Calculated properties

[PBEsol] cubic TiVMoPt (space group F-43m): mean density of states in a window of roughly ±0.2 eV centred on E_F = 1.098 states/eV per atom, Fermi-surface average of v_F = 2.520 10⁵ m/s, shear modulus (VRH average) = 93.06 GPa, polycrystalline Young's modulus (Hill) = 246.2 GPa, single-crystal elastic constant C11 = 361.9 GPa, single-crystal elastic constant C12 = 165.7 GPa
[LDA] InNiGe (space group F-43m), (110) surface, 8.4 Å film (remark: doubtful: it includes the strain energy of another functional's geometry): surface energy γ = 1.23 J m⁻²
[r2SCAN] rhombohedral HgGeF6 (space group R-3): lattice parameter along the a axis = 5.108 Å, lattice constant c = 14.23 Å
[AM05] orthorhombic ordered ZrIn0.5Al0.5 (space group Pmmm): ΔE_f = -0.40 eV/atom
[HSE06] trigonal GaPbIO6 (space group P312): calculated E_g (direct) = 3.729 eV
[LDA] spinel Mg2VO4, Cr(V), 1 in 4: mean density of states in a window of roughly ±0.4 eV centred on E_F = 0.357 states/eV per atom, spin polarization around the Fermi energy = 98.27 %, net magnetic moment of the simulation cell (spin only) = 4.998 μ_B, maximum site-projected spin moment = 1.992 μ_B
[WC] Ti4MoWP4 (space group P4/m) (remark: doubtful: it includes the strain energy of another functional's geometry): ΔE_mix vs. P4/mbm Ti2WP2 and P4/mbm Ti2MoP2 = -0.876 meV/atom
[PBEsol] tetragonal Mg5LaY2 (space group I4/mmm), (100) surface, 7.9 Å film: work function = 3.55 eV
[LDA] tetragonal ScZrIn (space group I4mm), (100) surface, 8.2 Å film: work function = 2.81 eV
[PET-OMat-S (machine-learned potential)] Ta3Nb2VC6 (space group C2/m): ΔE_f = -0.56 eV/atom
[r2SCAN] monoclinic Ti8Pd2CoCu (space group C2/m): ΔE_f = -0.29 eV/atom
[MACE-MPA-0 (machine-learned potential)] Au2SnSb (space group R3m): K_0 = 67 GPa
[HSE06] Cs2CoSeSF (space group P3m1): volume = 23.3 Å³ per atom
[PBEsol] V2Rh3 (space group Immm), (010) surface, 3.6 Å film: mean density of states in a window of roughly ±0.2 eV centred on E_F = 0.937 states/eV per atom
[optB88-vdW] triclinic CdHg5SeTe5 (space group P1), Cl(Te) (site 1 of 5), 1 in 10: substitution energy = -0.47 eV
[PBEsol] tetragonal magnesium selenate (space group I-4), (100) surface, 10.8 Å film: surface energy γ = 0.37 J m⁻²